First-principles data

Tersoff (force field) gives zinc-blende SiC a relative energy vs. the P3m1 polymorph of -489.9 meV atom⁻¹.